Task: estimate the DFT (r2SCAN) result for intermetallic PtCu3Zn4 (Pmma).
Answer: nearest-neighbour bond length d(Cu–Zn) 2.55 Å and nearest-neighbour bond length d(Pt–Zn) 2.61 Å

Q: What does r2SCAN+rVV10 give for intermetallic BaAu2SnBi (P21/m)?
A: The nearest-neighbour bond length d(Au–Sn) is 2.67 Å, the nearest-neighbour bond length d(Au–Bi) is 2.98 Å and the nearest-neighbour bond length d(Ba–Au) is 3.49 Å.

Task: estimate the DFT (r2SCAN) result for Y2Ru4Ge3P (P4mm).
Answer: nearest-neighbour bond length d(Ru–P) 2.32 Å, nearest-neighbour bond length d(Ru–Ge) 2.42 Å, nearest-neighbour bond length d(Y–Ru) 3.16 Å and nearest-neighbour bond length d(Y–Ge) 3.18 Å

Task: estimate the r2SCAN+rVV10 result for the potassium indium gallium bromide K2In3GaBr6 (C2/m).
Answer: nearest-neighbour bond length d(Ga–Br) 3.08 Å, nearest-neighbour bond length d(K–Br) 3.21 Å and nearest-neighbour bond length d(In–Br) 3.24 Å

Task: estimate the DFT (r2SCAN) result for the rubidium protactinium iridium oxide RbPaIrO6 (Imma).
Answer: nearest-neighbour bond length d(Ir–O) 1.89 Å, nearest-neighbour bond length d(Pa–O) 2.15 Å and nearest-neighbour bond length d(Rb–O) 3.24 Å

Task: estimate the DFT (r2SCAN) result for the scandium rhodium germanide ScRh2Ge (I4/mmm).
Answer: nearest-neighbour bond length d(Rh–Ge) 2.70 Å and nearest-neighbour bond length d(Sc–Rh) 2.70 Å

Task: estimate the r2SCAN+rVV10 result for VS2 (vanadium disulfide) (R-3m).
Answer: nearest-neighbour bond length d(V–S) 2.35 Å

Task: estimate the DFT (r2SCAN) result for intermetallic Sc2CoNiAl (Imm2).
Answer: nearest-neighbour bond length d(Co–Ni) 2.38 Å, nearest-neighbour bond length d(Co–Al) 2.45 Å and nearest-neighbour bond length d(Sc–Ni) 2.64 Å

Task: estimate the r2SCAN+rVV10 result for the lanthanum iridium bromide LaIrBr (P-3m1).
Answer: nearest-neighbour spacing d(Ir–Ir) 2.51 Å, nearest-neighbour bond length d(La–Br) 3.13 Å and nearest-neighbour bond length d(La–Ir) 3.13 Å

Q: What does DFT (r2SCAN) give for intermetallic WGa4 (Im-3m)?
A: The nearest-neighbour bond length d(W–Ga) is 2.53 Å.

Task: estimate the r2SCAN+U result for Cr4 O9 P2 (P21/c).
Answer: nearest-neighbour bond length d(P–O) 1.51 Å and nearest-neighbour bond length d(Cr–O) 1.98 Å

Task: estimate the DFT (r2SCAN) result for the tantalum iron boride Ta2FeB2 (Immm).
Answer: nearest-neighbour spacing d(B–B) 1.83 Å, nearest-neighbour bond length d(Fe–B) 2.19 Å and nearest-neighbour bond length d(Ta–B) 2.40 Å

Task: estimate the r2SCAN+rVV10 result for Cs2Hg6S7 (P42nm).
Answer: nearest-neighbour bond length d(Hg–S) 2.37 Å and nearest-neighbour bond length d(Cs–S) 3.50 Å

Task: estimate the r2SCAN+rVV10 result for intermetallic LaGaBi2 (P6/mmm).
Answer: nearest-neighbour spacing d(Ga–Ga) 2.47 Å, nearest-neighbour bond length d(Ga–Bi) 2.93 Å, nearest-neighbour spacing d(Bi–Bi) 3.24 Å and nearest-neighbour bond length d(La–Bi) 3.35 Å

Task: estimate the DFT (r2SCAN) result for intermetallic LaPt2In (Amm2).
Answer: nearest-neighbour spacing d(Pt–Pt) 2.78 Å, nearest-neighbour bond length d(La–Pt) 2.80 Å and nearest-neighbour bond length d(Pt–In) 2.82 Å

Task: estimate the DFT (r2SCAN) result for intermetallic Mg12AuIn3 (P4/mmm).
Answer: nearest-neighbour bond length d(Mg–Au) 2.97 Å, nearest-neighbour spacing d(Mg–Mg) 2.97 Å and nearest-neighbour bond length d(Mg–In) 3.12 Å

Task: estimate the r2SCAN+U+rVV10 result for the indium titanium chloride In3TiCl6 (P21/c).
Answer: nearest-neighbour bond length d(Ti–Cl) 2.40 Å and nearest-neighbour bond length d(In–Cl) 2.94 Å

Q: What does r2SCAN+rVV10 give for Br2 I1 Pa1 (Imm2)?
A: The nearest-neighbour bond length d(Pa–Br) is 2.92 Å and the nearest-neighbour bond length d(Pa–I) is 3.10 Å.

Q: What does DFT (r2SCAN) give for the neptunium plutonium sulfide Np4PuS10 (I4/m)?
A: The nearest-neighbour bond length d(Np–S) is 2.80 Å and the nearest-neighbour bond length d(Pu–S) is 2.81 Å.

Q: What does r2SCAN+U give for TlHg2MoF6 (Immm)?
A: The nearest-neighbour bond length d(Mo–F) is 1.88 Å, the nearest-neighbour bond length d(Tl–F) is 2.84 Å and the nearest-neighbour bond length d(Hg–F) is 3.16 Å.

Task: estimate the DFT (r2SCAN) result for La7Rh2Ge2 (Imm2).
Answer: nearest-neighbour bond length d(La–Rh) 2.68 Å and nearest-neighbour bond length d(La–Ge) 3.10 Å

Task: estimate the r2SCAN+rVV10 result for C16H18CuO10 (P-1).
Answer: nearest-neighbour bond length d(H–O) 0.99 Å, nearest-neighbour bond length d(H–C) 1.08 Å, nearest-neighbour bond length d(C–O) 1.23 Å, nearest-neighbour spacing d(C–C) 1.38 Å and nearest-neighbour bond length d(Cu–O) 1.94 Å

Task: estimate the r2SCAN+rVV10 result for Br6 In1 Pb1 Sb1 (P-31c).
Answer: nearest-neighbour bond length d(Sb–Br) 2.82 Å, nearest-neighbour bond length d(Pb–Br) 3.03 Å and nearest-neighbour bond length d(In–Br) 3.20 Å

Q: What does r2SCAN+rVV10 give for K3BiTe3 (P213)?
A: The nearest-neighbour bond length d(Bi–Te) is 2.90 Å and the nearest-neighbour bond length d(K–Te) is 3.46 Å.

Task: estimate the DFT (r2SCAN) result for intermetallic NbV2Sn (Ama2).
Answer: nearest-neighbour bond length d(Nb–V) 2.55 Å, nearest-neighbour spacing d(V–V) 2.55 Å and nearest-neighbour bond length d(V–Sn) 2.82 Å

Q: What does DFT (r2SCAN) give for Ra2PuTiO6 (Fm-3m)?
A: The nearest-neighbour bond length d(Ti–O) is 2.00 Å, the nearest-neighbour bond length d(Pu–O) is 2.23 Å and the nearest-neighbour bond length d(Ra–O) is 2.99 Å.

Q: What does DFT (r2SCAN) give for the thorium iron phosphide ThFe4P2 (Pnnm)?
A: The nearest-neighbour bond length d(Fe–P) is 2.26 Å, the nearest-neighbour spacing d(Fe–Fe) is 2.42 Å and the nearest-neighbour bond length d(Th–P) is 2.95 Å.

Q: What does DFT (r2SCAN) give for intermetallic TiWCo4 (F-43m)?
A: The nearest-neighbour spacing d(Co–Co) is 2.35 Å, the nearest-neighbour bond length d(Ti–Co) is 2.76 Å and the nearest-neighbour bond length d(W–Co) is 2.76 Å.

Q: What does DFT (r2SCAN) give for the lithium lanthanum germanide LiLaGe (P-62m)?
A: The nearest-neighbour bond length d(Li–Ge) is 2.82 Å and the nearest-neighbour bond length d(La–Ge) is 3.11 Å.

Q: What does DFT (r2SCAN) give for the scandium rhodium silicide ScRh2Si (Cmcm)?
A: The nearest-neighbour bond length d(Rh–Si) is 2.43 Å and the nearest-neighbour bond length d(Sc–Rh) is 2.79 Å.

Task: estimate the DFT (r2SCAN) result for the barium palladium platinum germanide Ba2PdPt3Ge4 (P-4m2).
Answer: nearest-neighbour bond length d(Pd–Ge) 2.57 Å, nearest-neighbour bond length d(Pt–Ge) 2.57 Å and nearest-neighbour bond length d(Ba–Ge) 3.38 Å

Task: estimate the DFT (r2SCAN) result for intermetallic Sc5InGa2 (I4/mcm).
Answer: nearest-neighbour spacing d(Ga–Ga) 2.64 Å, nearest-neighbour bond length d(Sc–Ga) 2.84 Å and nearest-neighbour bond length d(Sc–In) 3.07 Å